Simulation summary

r2SCAN+D3(BJ) predicts that CuBiSeCl$_{2}$ (space group Cmcm) (ε$_{biax}$ = +1.6% in the (001) plane) has an a-axis lattice constant of 4.166 Å, a lattice parameter b of 12.91 Å, a cell parameter along the c axis of 8.597 Å, a mass density of 6.067 g/cc, an avg. NN distance r$_{NN}$ of 2.599 Å and a minimum first-shell coordination distance d$_{min}$ of Cl of 2.786 Å.

PBE predicts that the lead niobium ruthenium oxide Pb$_{2}$NbRuO$_{6}$ (space group P4/mmm) (ε$_{biax}$ = -0.75% in the (001) plane) has a cell volume per atom of 13.0 A^3/atom.